{"formula": "Li2RhPb", "sg": "R-3m", "xc": "r2SCAN", "volume per atom [Å³/atom]": 17}